Computed values

According to PBE+D3(BJ), W3MoS2Se6 (Pm) has a directional harmonic mean hole mass ⟨1/m_h*⟩⁻¹ of 0.825 m_0.

At the DFT (LDA) level, HfZrGe2O8 (Cmm2) shows a directional harmonic mean hole mass ⟨1/m_h*⟩⁻¹ of 1.932 m_0.

According to DFT (PBEsol), a two-dimensional (2D) nanosheet of HfZrSe4 has a directional harmonic mean hole mass ⟨1/m_h*⟩⁻¹ of 0.160 m_0.

According to mBJ, 15R-SiC (under biaxial strain of +0.5% in the (0001) plane) has a directional harmonic mean hole mass ⟨1/m_h*⟩⁻¹ of 0.612 m_0. Experimentally, unstrained SiC (phase not stated) has a hole mass of 1 m_e.

According to DFT (r2SCAN), YGa3Al4N8 (Cm) has a directional harmonic mean hole mass ⟨1/m_h*⟩⁻¹ of 3.138 m_0.

At the DFT (r2SCAN) level, Ga2Al2AsSb3 (R3m) (uniaxial strain ∥ [0001]: -2.25%) shows a directional harmonic mean hole mass ⟨1/m_h*⟩⁻¹ of 0.141 m_0.

At the PBE+D3 level, Cd4ZnTe5 (Imm2) shows a directional harmonic mean hole mass ⟨1/m_h*⟩⁻¹ of 0.144 m_0.

According to DFT (PBEsol), La2LuAlO6 (C2/m) (uniaxial strain ∥ [010]: -2.4%) has a directional harmonic mean hole mass ⟨1/m_h*⟩⁻¹ of 1.264 m_0, a total energy per atom referenced to zero strain of 5.270 meV atom⁻¹ and a uniaxial stress (tension positive) of -5.449 GPa.

At the DFT (PBE) level, cubic PbZrO3 (Pm-3m) (remark: doubtful) shows a directional harmonic mean hole mass ⟨1/m_h*⟩⁻¹ of 1.639 m_0.

According to DFT (LDA), GaAl2As3 (Imm2) (uniaxial strain ∥ [100]: -1.2%) has a directional harmonic mean hole mass ⟨1/m_h*⟩⁻¹ of 0.187 m_0, a total energy per atom referenced to zero strain of 1.167 meV atom⁻¹ and a uniaxial stress (tension positive) of -1.390 GPa.

According to GLLB-SC, Al2Ga6Te3Se3S2 (Pm) (pressurized to 6 GPa) has a directional harmonic mean hole mass ⟨1/m_h*⟩⁻¹ of 0.307 m_0.

According to PBEsol+D3(BJ)-ATM, rhombohedral ScCuO2 (+2.25% shear deformation between [11-20] and [1-100]) (remark: doubtful) has a directional harmonic mean hole mass ⟨1/m_h*⟩⁻¹ of 0.843 m_0.

According to revPBE, SiTe2 (I-42d) has a directional harmonic mean hole mass ⟨1/m_h*⟩⁻¹ of 0.485 m_0.

At the DFT (r2SCAN) level, YScGaN3 (P3m1) shows a directional harmonic mean hole mass ⟨1/m_h*⟩⁻¹ of 0.680 m_0.

According to PBEsol+D3, Na2Bi2S3Te (Cm) (uniaxial strain ∥ [100]: +1.6%) has a directional harmonic mean hole mass ⟨1/m_h*⟩⁻¹ of 0.712 m_0.

At the DFT (PBE) level, chalcopyrite AgGaS2 (under biaxial strain of +1% in the (001) plane) shows a directional harmonic mean hole mass ⟨1/m_h*⟩⁻¹ of 0.404 m_0, a total energy per atom referenced to zero strain of 0.762 meV atom⁻¹ and an average in-plane normal stress (+ tensile, − compressive) of 0.601 GPa.

According to DFT (PBEsol), Ca2ZrTiO6 (P4/mmm) (same cell size and shape as Sr2ZrTiO6) (remark: doubtful) has a directional harmonic mean hole mass ⟨1/m_h*⟩⁻¹ of 1.473 m_0.

According to rev-vdW-DF2, InGa2P3 (I-4m2) (uniaxial strain ∥ [100]: -2.4%) has a directional harmonic mean hole mass ⟨1/m_h*⟩⁻¹ of 0.154 m_0, a total energy per atom referenced to zero strain of 4.415 meV atom⁻¹ and a uniaxial stress (tension positive) of -2.792 GPa.

At the RPBE level, Be2GaN2Cl (P-6m2) (remark: doubtful) shows a directional harmonic mean hole mass ⟨1/m_h*⟩⁻¹ of 0.791 m_0.

According to SCAN, InAlSe3 (Cm) has a directional harmonic mean hole mass ⟨1/m_h*⟩⁻¹ of 0.809 m_0.

According to DFT (PBE), Li2TaNbO6 (R-3) (under biaxial strain of +1.5% in the (0001) plane) has a directional harmonic mean hole mass ⟨1/m_h*⟩⁻¹ of 1.799 m_0.

According to DFT (LDA), Be4I5Br3 (P1) (under biaxial strain of -1.5% in the (001) plane) (remark: doubtful) has a directional harmonic mean hole mass ⟨1/m_h*⟩⁻¹ of 2.824 m_0.

At the PBE+D3(BJ) level, In6Ga2Se5S3 (Pm) (-1.6% biaxial strain in the (001) plane) shows a directional harmonic mean hole mass ⟨1/m_h*⟩⁻¹ of 0.247 m_0, a total energy per atom referenced to zero strain of 4.016 meV atom⁻¹ and an average in-plane normal stress (+ tensile, − compressive) of -1.482 GPa.

At the optB88-vdW level, θ-Al2O3 (pressurized to 5 GPa) shows a directional harmonic mean hole mass ⟨1/m_h*⟩⁻¹ of 3.572 m_0.

At the DFT (r2SCAN) level, Na2Zn2CSe (P4mm) shows a directional harmonic mean hole mass ⟨1/m_h*⟩⁻¹ of 0.801 m_0.

According to optB86b-vdW, AlGaN2 (P3m1) (uniaxial strain ∥ [1-100]: -1.5%) has a directional harmonic mean hole mass ⟨1/m_h*⟩⁻¹ of 0.593 m_0, a total energy per atom referenced to zero strain of 2.382 meV atom⁻¹ and a uniaxial stress (tension positive) of -4.520 GPa.

According to PBE+D3(BJ), InGa3Se2S2 (P3m1) (under biaxial strain of +2% in the (0001) plane) has a directional harmonic mean hole mass ⟨1/m_h*⟩⁻¹ of 0.205 m_0, a total energy per atom referenced to zero strain of 6.046 meV atom⁻¹ and an average in-plane normal stress (+ tensile, − compressive) of 2.013 GPa.

According to DFT (r2SCAN), SrAl2HfO6 (R32) (remark: doubtful) has a directional harmonic mean hole mass ⟨1/m_h*⟩⁻¹ of 1.930 m_0.

According to DFT (PBE), MnCoF4 (Cmm2) (remark: doubtful) has a directional harmonic mean hole mass ⟨1/m_h*⟩⁻¹ of 6.269 m_0.

At the DFT (r2SCAN) level, MgZn4O5 (R-3m) (remark: doubtful) shows a directional harmonic mean hole mass ⟨1/m_h*⟩⁻¹ of 1.111 m_0.

According to DFT (LDA), K2ClBr (R-3m) has a directional harmonic mean hole mass ⟨1/m_h*⟩⁻¹ of 1.379 m_0.

According to DFT (PBEsol), YAlO3 (Imma) has a directional harmonic mean hole mass ⟨1/m_h*⟩⁻¹ of 0.984 m_0.